First-principles data

## Sr₄IrO₆ (R3̄c, #167), vanadium replacing iridium, substitution level 1/4
DFT (r2SCAN) results
total spin magnetic moment of the cell: 2 μB
maximum local spin moment: 0.457 μB

## Pd3Cu2 (C2/m)
DFT-PBEsol results
density of electronic states g(E) within roughly 0.4 eV on either side of the Fermi level: 0.917 states/eV per atom

## Nb₃MoAl₂C₂(112̄0) surface (P3m1, #156), film thickness 7.7 Å
DFT (r2SCAN) results
surface energy per unit area: 2.68 J m-2

## GaAlBi₂(110) surface (I4̄2d, #122), film thickness 6.7 Å
DFT (LDA) results
E_vac − EF: 4.41 eV

## Hf₅Zn(110) surface (P4/mmm, #123), film thickness 8.9 Å
r2SCAN+D3(BJ) results
E_vac − EF: 4.11 eV

## SrTa₄O₁₁ (P6₃22, #182), Nb_Ta defect (site 2 of 2), substitution level 1/8
BLYP results
remark: doubtful: it includes the strain energy of another functional's geometry
substitutional energy: 0.82 eV

## Cu₃AsSe₄ (P4̄3m, #215), P_Se defect, substitution level 1/16
DFT-PBEsol results
substitutional energy: 0.50 eV

## Cu2CdSnTe4 (I-42m)
hybrid DFT (HSE06) results
remark: doubtful
theoretical largest gap near EF: 0.670 eV

## La₄PdPSeS (P2/m, #10)
LAK results
remark: doubtful: it includes the strain energy of another functional's geometry
formation enthalpy: -1.76 eV atom⁻¹

## cubic ZrV₂O₇ (Pa3̄, #205), W_Zr defect, substitution level 1/4
PBEsol+U results
remark: doubtful
total spin magnetic moment of the cell: 0.500 μB
maximum local spin moment: 0.136 μB

## Sn₂GeSi₉ (P3m1, #156), Al_Ge defect, substitution level 1/4
DFT-PBEsol results
density of electronic states g(E) within roughly 0.4 eV on either side of the Fermi level: 0.126 states/eV per atom

## Sc₂Ir₅B₂Si (P4/mbm, #127), neutral Sc_Ir defect (4-fold site), relative to the pure elements, supercell of 40 atoms
DFT-PBEsol results
defect formation energy: 1.59 eV

## Y₃Cu₄Si₄ (Immm, #71)
DFT-PBEsol results
density of electronic states g(E) within roughly 0.4 eV on either side of the Fermi level: 0.248 states/eV per atom

## Ti₄Ag₃ (I4/mmm, #139), Hf_Ti defect (site 1 of 2), substitution level 1/20
r2SCAN+SOC results
remark: doubtful: it includes the strain energy of another functional's geometry
substitutional energy: 0.06 eV

## Cs3AgO (P63/mmc)
DFT-PBEsol results
remark: doubtful
orientationally averaged effective hole mass (harmonic average): 1.108 mₑ

## 4H-BaRuO3 (P63/mmc)
DFT-PBEsol results
theoretical Eg: 0.00 eV